## gaseous [GaI3]2, name: gallium triiodide dimer
ωB97M-V//ωB97X-D3(BJ) results
I 5p character of the excess-electron orbital in the rearranged anion: 61 %
Ga 4p character of the excess-electron orbital in the rearranged anion: 21 %
Ga 4s character of the excess-electron orbital in the rearranged anion: 10 %
added-electron MO fraction not in occupied free-atom subshells, rearranged anion: 8 %
⟨r²⟩^(1/2) of the extra electron's orbital in the rearranged anion: 2.8 Å